At the r2SCAN shifted to the HSE06 gap level, Fr2NiH4 [P42/mnm] shows an optical absorption edge at 1 μm⁻¹ (direct transitions only) of 3.61 eV, a theoretical absorption onset relative to the band gap of 0.15 eV, an optical absorption edge at 10 μm⁻¹ (direct transitions only) of 3.67 eV, a linear absorption coefficient (direct transitions, 589 nm) of 0.00 per μm and an ideal solar cell efficiency η (thickness L = 0.5 μm, direct absorption) of 0.9 %.